DFT results

Formula; Space group; System; Method; Remark; Result; experiment
Hf3Zr2Mn; Cmmm, no. 65; (100) surface plane, thickness t = 9.7 Å; r2SCAN; -; work function Φ 3.9 eV; -
HoTiGe; P4/nmm, no. 129; (100) surface plane, thickness t = 4.0 Å; PBEsol; -; work function Φ 3.2 eV; -
La2PtCuGe4; Amm2; (010) surface, 10.9 Å film; PBEsol; -; density of states within about 0.2 eV of the Fermi energy 0.480 states/eV per atom; -
Ba2ScO4; I4/mmm, no. 139; (100) surface plane, thickness t = 4.1 Å; PBEsol; -; density of states within about 0.2 eV of the Fermi energy 1.061 states/eV per atom; -
Ag2Cr3TaS8; P2/m; neutral H interstitial, 28-atom cell; BLYP; not the ground state; "total spin magnetic moment of the cell 19 μ_B; maximum site-projected spin moment 2.821 μ_B"; -
Ca3Ir2Zn3; Cmcm, no. 63; (001) surface plane, thickness t = 14.8 Å; PBEsol; -; specific surface energy 1.0 J/m2; -
Mg2ZnNiO4; Cmmm, no. 65; -; HSE06; not the ground state; "S-wave velocity of the polycrystalline material 4.580 km s⁻¹; Debye temperature derived from elastic moduli 718.5 K"; -
cubic TiS2; Fd-3m, no. 227; germanium incorporated on the titanium sublattice, 1 out of 16; HSE06; -; "calculated largest energy gap near the Fermi level 0.355 eV; calculated HOMO-LUMO energy gap ΔEHL 0.355 eV"; undoped TiS2 (C6, P-3m1): optical gap 0.7 eV (298 K, Ti1+xS2, x near 0)
CeC2; -; (110) film, about 10 Å thick, with Ca for the outermost Ce; r2SCAN; -; net magnetic moment μ 0.1 Bohr magnetons per atom; -
Cs5AuAs2; R-3m, no. 166; -; PBEsol; -; "mh* (harmonic average over directions) 0.626 m_e; shear modulus (VRH average) 6.70 GPa; Young's modulus E in the Hill approximation 17.76 GPa; elastic stiffness coefficient c11 30.08 GPa; elastic stiffness coefficient c12 14.93 GPa; elastic stiffness coefficient c13 5.73 GPa"; -
Zr5NiSb3; P63/mcm, no. 193; -; r2SCAN; -; density of states within about 0.4 eV of the Fermi energy 0.624 states/eV per atom; -
V; -; (0001) film, around 11 angstroms thick, outermost vanadium swapped out for niobium; vdW-DF2; -; density of states within about 0.2 eV of the Fermi energy 1.593 states/eV per atom; -
TiP2O6F2; P-3m1; sheet, 3 layers; r2SCAN; -; mh* (harmonic average over directions) 1.285 m_e; -
Rh2Zn; I4/mmm, no. 139; indium incorporated on the zinc sublattice, 1 out of 9; PBEsol; -; density of states within about 0.4 eV of the Fermi energy 1.143 states/eV per atom; -
MnNiZn6; P4/mmm, no. 123; -; PBEsol+DMFT; -; "largest screened d-shell local moment in the paramagnetic phase 2.715 μ_B; maximum short-time (τ = 0) d-shell moment 3.003 μ_B"; -
Sr6TaO8; Fm-3m, no. 225; sodium incorporated on the strontium sublattice, 1 out of 12; PET-OMat-S (machine-learned potential); -; substitution energy -0.7 eV; -